First-principles data

With optPBE-vdW, we obtain for Rh2I5Br (Cm) an electron effective mass of 0.94 m_e. Calculations on MnAlBSnO6 (R3) with DFT-r2SCAN yield an electron effective mass of 0.45 m_e. With SOGGA11, we obtain for Sc2O3 (C2/m) (+2.4% shear, axes [001] and [010]) (remark: doubtful) an electron effective mass of 3.03 m_e. Calculations on Sr3Mg2Cu2As4 (P-3m1) with DFT-HSE06 yield an electron effective mass of 0.36 m_e. With DFT-HSE06, we obtain for Fr2PdH4 (I4/mmm) an electron effective mass of 0.56 m_e. Calculations on MgHg4Zn3Te8 (P3m1) with DFT-r2SCAN yield an electron effective mass of 0.04 m_e. Calculations on Yb2O2S (P-3m1) with DFT-HSE06 (remark: doubtful) yield an electron effective mass of 0.47 m_e. With r2SCAN+rVV10, we obtain for PbC2O4 (C2/c) (remark: doubtful) an electron effective mass of 2.68 m_e. With DFT-HSE06, we obtain for AgInSe2 (P42/m) ([100] axis strained uniaxially by -1%) an electron effective mass of 0.42 m_e. With HSE06+D3(BJ), we obtain for C8H5ClN4 (P-1) (at 3 GPa) (remark: doubtful: the cell isn't fully relaxed) an electron effective mass of 1.29 m_e. With r2SCAN+D3(BJ), we obtain for C2I4O2Pt2 (C2/c) (at 2 GPa) (remark: doubtful) an electron effective mass of 1.40 m_e. Calculations on In2Ga3P4As (R3m) with DFT-PBEsol (remark: doubtful: the gap is so narrow that the bands may be inverted) yield an electron effective mass of 0.06 m_e. As measured, InS (Pnnm) has an electron mass of 0.4 m_e (orthorhombic). Calculations on InS (Pnnm) with DFT-PBEsol (remark: doubtful: it relaxed to a cell whose proportions differ from the given one's by over 8%) yield an electron effective mass of 0.24 m_e. Calculations on MgZrRhIn (F-43m) with DFT-r2SCAN yield an electron effective mass of 0.75 m_e. With DFT-r2SCAN, we obtain for CaBSbO5 (P3121) an electron effective mass of 0.52 m_e. With PBEsol+D3(BJ), we obtain for ZnCd3S4 (Pm) an electron effective mass of 0.12 m_e. With DFT-PBEsol, we obtain for RbKCdO2 (I4mm) ((001) biaxial strain, ε = -1.5%) an electron effective mass of 0.66 m_e. Calculations on beta-O (R-3m) ((0001) biaxial strain, ε = -2%) with DFT (LDA) yield an electron effective mass of 2.43 m_e. Calculations on CaMnF6 (P312) with DFT-r2SCAN (remark: doubtful) yield an electron effective mass of 5.11 m_e. With TM, we obtain for Ge6S2SeTe3 (C2/m) (remark: doubtful: the gap is so narrow that the bands may be inverted) an electron effective mass of 0.09 m_e. Calculations on ScMnF5 (C2/c) with HISS yield an electron effective mass of 0.71 m_e. With rev-vdW-DF2, we obtain for Hf3ZrS8 (R-3m) (uniaxially strained by +3.6% along [1-100], zero transverse strain) an electron effective mass of 0.49 m_e. With DFT-r2SCAN, we obtain for ZrGeO4 (I41/a) an electron effective mass of 1.00 m_e. With DFT (LDA), we obtain for ZrS3 (Cmcm) (at 3 GPa) an electron effective mass of 0.71 m_e. Calculations on AsNO (Cc) (at the lattice parameters of PNO) with DFT-r2SCAN yield an electron effective mass of 0.42 m_e. With r2SCAN+D4+SOC, we obtain for Cu2CdSiS2Se2 (C2) (+1.5% shear strain between [100] and [010]) an electron effective mass of 0.16 m_e. Calculations on ZrHfSnSe6 (P3m1) with MGGAC yield an electron effective mass of 0.52 m_e. Calculations on AgInSiSe4 (I-4) with DFT-r2SCAN yield an electron effective mass of 0.20 m_e. With MS1, we obtain for Mg6TiO8 (Fm-3m) (+2% uniaxial strain along [001], other dimensions held) (remark: doubtful) an electron effective mass of 3.08 m_e. Calculations on GaAlPAs (P3m1) ((0001) biaxial strain, ε = +3%) with WC yield an electron effective mass of 0.08 m_e. With HSE06+D3, we obtain for C18H12N4 (P-1) (+3% biaxial strain in the (001) plane) an electron effective mass of 1.72 m_e. With DFT-r2SCAN, we obtain for PbHgS2 (P3m1) (at 2 GPa) (remark: doubtful) an electron effective mass of 0.37 m_e.